Computed values

Task: estimate the HSE06-D3(BJ)//r2SCAN+rVV10 result for the etch step (*O)3Si(OCH3) + HF(g) + NH3(g) → (*O)3SiF + CH3OH(g) + NH3(g) (HF replacing OCH3, with NH3 as the proton's relay) on α-cristobalite SiO2(101) surface with 4.9 OCH3 groups per nm² (periodic slab with a lateral area of 1.63 nm²) (remark: r2SCAN+rVV10 missed its lab check on barriers; the saddle covers only part of the step).
Answer: reaction barrier measured from the adsorbed initial state 0.55 eV, TS energy relative to isolated reactants -0.49 eV, reverse activation energy relative to the adsorbed products 0.53 eV and overall energy barrier (largest increase from any state to a subsequent one, including desorption) 0.81 eV

Task: estimate the RPBE//r2SCAN+rVV10 result for the etch step *HfCl + HCl(g) → *HfCl-Cl + H (on 1 O), where Cl is shared with Hf (HCl splitting its H-Cl bond; once the site has reacted with 1 HCl) on pristine monoclinic HfO2(001) (lateral cell area of 1.06 nm²) (remark: not checked against measurements; the surface is metastable, as it has a lower form).
Answer: reaction barrier with respect to the adsorbed reactant 0.28 eV, transition state energy with respect to the separated reactants 0.46 eV, activation energy of the reverse reaction 0.62 eV and overall activation barrier (maximum energy increase from any state to a subsequent one) 0.46 eV